DFT results

GaMo4S8 (space group F-43m)
functional: DFT (PBEsol)
magnetic moment: 0.04 μB/atom

Cd2GeLi4S8Sn (space group Pm)
functional: r2SCAN meta-GGA
average high-frequency dielectric constant: 4.621
directionally averaged long-wavelength refractive index: 2.150

Mg2SnSiN4 (space group I-4), (100) surface, 11.8 Å film
functional: DFT (PBEsol)
EA: 5.08 eV

AsPTa2 (space group Imm2)
functional: DFT (PBEsol)
DOS within ~0.4 eV of EF: 0.192 states/eV per atom

MnO6Sr2Ti (space group P4/mmm)
functional: DFT (PBEsol)
largest atomic spin magnetic moment: 2.577 μB

(11-20) In2PSb surface (space group P3m1), 4.4 Å slab
functional: DFT (PBE)
surface energy σ: 0.28 J m-2

CCr2NNb2 (space group P4mm)
functional: PET-OMat-S (machine-learned potential)
c44: 109.5 GPa
polycrystalline Poisson's ratio ν (Hill average): 0.272
longitudinal wave velocity of the polycrystalline aggregate: 7.579 km/s
S-wave velocity of the polycrystalline material: 4.243 km/s
Debye characteristic temperature from elastic data: 621.6 K

(010) O4VW surface (space group Cmmm), 6.9 Å slab
functional: DFT (PBE)
E_vac − EF: 5.20 eV